formula  case  functional  remark  a lattice parameter [angstrom]  c-axis length [angstrom]
Be and Sn co-doped wurtzite AlN (8.33% and 8.33% of cation sites, respectively)  stress-free, Al₄₀Be₄Sn₄N₄₈ SQS supercell, one configuration  HSE06 hybrid DFT  not checked against measurements  3.119  4.984